Calculated properties

When randomly distributed Rh_Mo substitutional defects in Mo (Im-3m) (c = 3.0/100 per lattice site) is calculated with DFT-PBEsol, the typical nearest-neighbour Rh–Rh separation is 5.28 Å, the typical distance d(Rh–Mo) to the closest Mo atom is 2.72 Å and the typical nearest-neighbour Mo–Mo separation is 2.68 Å.